pristine AlN (10-10) facet, C atom (bonded to O and Mo, and to N of the surface; C-O 1.33 Å, C-Mo 2.22 Å, C-surface N 1.35 Å) of intact adsorbed Mo(CO)6, θ = 1.08 nm⁻² by HSE06 ΔSCF on r2SCAN+rVV10 geometries (remark: its lab check passed, but had no case like this; a bond of the surface opens; less sure, as electrons probably drifted into a level that the hole pulls down) → C 1s BE (vs. E_vac of the adsorbate-free surface, one-point calibration to experiment) 291.10 eV
β-Si3N4(0001) with NH2 and NH coverages of 6.0 and 6.0 nm⁻², band of the N-H stretch of hydrogen-bonded NH2 bonded to Si (the lower in wavenumber of 2 such; one mode per cell) at the reacting site after the step N-Hf(NH2)(NMe2)2* + NH3 → N-Hf(NH2)2(NMe2)* + HNMe2 (earlier: Hf(NMe2)4 binds at N-H and loses NMe2 as HNMe2, then NH3 replaces the grafted group's NMe2 with NH2, releasing HNMe2), cell area 1.5 nm² by r2SCAN+rVV10 (remark: not checked against measurements; the product may have lower forms) → IR intensity per cell with the field normal to the surface 55 km/mol
bare Cu2O(111), C atom (in C5H8N2; bonded to 2 N, and to O of the surface) of reacted 1,3-dimethylimidazol-2-ylidene (turned into C5H8N2O (with O from the slab, with no bond to the surface)), coverage 0.81 per nm² by PBEsol ΔSCF on r2SCAN+rVV10 geometries (remark: its lab check passed, but had no case like this; another termination may be more stable; the surface is metastable, as it has a lower form; includes a rearrangement of the slab; other products may be lower; less sure, as electrons probably drifted into a level that the hole pulls down) → C 1s BE (vs. E_vac of the adsorbate-free surface, one-point calibration to experiment) 293.58 eV
a-SiO2 with surface Si–CH3 groups (4.1 nm⁻²), one impact of a neutral 25 eV Ar atom, incident along the surface normal, on a trajectory passing 1.54 Å from the O atom 3.2 Å below the top and 1.40 Å from the O atom 5.8 Å below the top, substrate at 0 K by r2SCAN molecular dynamics (remark: not checked against measurements; a longer run might end differently; one trajectory, not a mean; a learned potential made the glass) → residual broken-bond count in the slab 0.00
V_O + N near the Al2O3/Ge(001) interface, 0.4 Å from the upper (001) face of Ge, interface 1, into amorphous Al2O3 by TASK (remark: one site in one model; the same calculation in HSE06 missed its lab check) → defect level (0/-1) above E_V of germanium 0.01 eV
amorphous oxide with a metal composition of In:Ga:Zn = 2:1:2, O atom (bonded to 1 In, 2 Ga and 1 Zn; to 1 In, 1 Ga and 1 Zn without the defect; 3.19 Å from the defect) at an O vacancy with one H 2.9 Å away (charge -1; as H on metal; the missing O was bonded to 2 Ga and 1 Zn; the metals nearest to the vacant site are In at 2.1 Å, In at 2.1 Å, Zn at 2.2 Å, Zn at 3.3 Å and Ga at 3.4 Å) by LAK on r2SCAN geometries (remark: such values missed their lab check; a learned potential made the glass; it may ionize in a larger cell; metals trap two of the electrons, and in HSE06 such forms are almost never as stable as charge +1; includes a lasting rearrangement of the glass) → ¹⁷O quadrupole coupling constant (C_Q) 4.70 MHz
CH3CH2I(ads) → CH2CH2I(ads) + H(ads) on Mo(110) at a F precoverage of 10.7 nm⁻², surface cell area 1.12 nm² by optB88-vdW//rev-vdW-DF2 (remark: the same calculation in rev-vdW-DF2 missed its lab check on clean surfaces' barriers; the layer has a lower arrangement that the search missed; the barrier may be too high, as the path starts above the reactants' lowest state; the layer rearranges into a higher form than its reference, and a lower one may exist) → forward barrier E_a,fwd, referenced to the adsorbed reactant 1.05 eV
baddeleyite-type HfO2, nearest-neighbor V(Hf)–W(Hf) pair, charge -3, spin 1/2, about C1 symmetry, nucleus: Hf with 7 O at 2.04 to 2.23 Å, 3.44 Å from the atom with the most spin by r2SCAN on HSE06 geometries (remark: hardly checked against measurements for such a metal; the isotropic part lacks core polarization) → Hf-177 isotropic HFCC 13.8 MHz, dipolar ¹⁷⁷Hf hyperfine coupling constant T (A∥ = a_iso + 2T) 0.35 MHz